{"formula": "TlCO2H", "case": "(001) film, approx. thickness 9 Å, S instead of the outermost O", "xc": "optB88-vdW", "electron affinity [eV]": 3.62}
{"formula": "LiFeSn2O6", "sg": "C2/c", "xc": "PET-OMat-S (machine-learned potential)", "remark": "not the ground state", "lowest optical phonon at the zone centre (negative if imaginary) [cm⁻¹]": 91.66}